Computed values

We ran r2SCAN meta-GGA on Hf2 Nb1 Rh1 in P4/mmm, #123 and found that its absolute value of the spin moment μS at the Nb site (SOC included) is 0.19 μB.